First-principles data

crystal; space group; functional; result
2H-VSe2; P63/mmc; r2SCAN+rVV10; "mean Bader charge (V) 1.36 e; mean Bader charge (Se) -0.68 e"
BaRhCu; P-6m2; DFT-r2SCAN; "mean Bader charge (Ba) 1.22 e; mean Bader charge (Rh) -0.89 e; mean Bader charge (Cu) -0.33 e"
MgTiAu6; C2/m; DFT-r2SCAN; "mean Bader charge (Mg) 1.65 e; mean Bader charge (Ti) 1.60 e; mean Bader charge (Au) -0.54 e"
Na3Sr2TaS6; C2/m; DFT-r2SCAN; "mean Bader charge (Na) 0.87 e; mean Bader charge (Sr) 1.51 e; mean Bader charge (Ta) 2.31 e; mean Bader charge (S) -1.32 e"
SrZn4Si3; P4/mmm; DFT-r2SCAN; "mean Bader charge (Sr) 1.37 e; mean Bader charge (Zn) 0.16 e; mean Bader charge (Si) -0.67 e"
Hf2Cu2Sn; P4/mbm; DFT-r2SCAN; "mean Bader charge (Hf) 1.48 e; mean Bader charge (Cu) -1.14 e; mean Bader charge (Sn) -0.67 e"
BiTeO4; C2; DFT-r2SCAN; "mean Bader charge (Bi) 2.05 e; mean Bader charge (Te) 2.93 e; mean Bader charge (O) -1.24 e"
Cs3AcU2Se6; C2/m; r2SCAN+rVV10; "mean Bader charge (Cs) 0.77 e; mean Bader charge (Ac) 1.98 e; mean Bader charge (U) 1.85 e; mean Bader charge (Se) -1.33 e"
TmPdGe; Imm2; DFT-r2SCAN; "mean Bader charge (Tm) 1.66 e; mean Bader charge (Pd) -1.03 e; mean Bader charge (Ge) -0.64 e"
BeZnSn2As4; I-4; DFT-r2SCAN; "mean Bader charge (Be) 1.57 e; mean Bader charge (Zn) 0.57 e; mean Bader charge (Sn) 0.81 e; mean Bader charge (As) -0.94 e"
HgOsCl6; C2/c; r2SCAN+rVV10; "mean Bader charge (Hg) 0.87 e; mean Bader charge (Os) 1.55 e; mean Bader charge (Cl) -0.40 e"
Bi12NiO20; C2; r2SCAN+U; "mean Bader charge (Bi) 1.89 e; mean Bader charge (Ni) 1.48 e; mean Bader charge (O) -1.21 e"
Ca2LaPt2; P21/m; DFT-r2SCAN; "mean Bader charge (Ca) 1.25 e; mean Bader charge (La) 1.48 e; mean Bader charge (Pt) -1.99 e"
C8H14N6S2Zn; P-1; r2SCAN+rVV10; "mean Bader charge (Zn) 1.07 e; mean Bader charge (C) 0.51 e; mean Bader charge (N) -0.97 e; mean Bader charge (H) 0.10 e; mean Bader charge (S) -0.38 e"
La2NbN3; C2/c; DFT-r2SCAN; "mean Bader charge (La) 1.71 e; mean Bader charge (Nb) 1.67 e; mean Bader charge (N) -1.70 e"
Ca6Ag3Si5; Cm; DFT-r2SCAN; "mean Bader charge (Ca) 1.37 e; mean Bader charge (Ag) -0.72 e; mean Bader charge (Si) -1.21 e"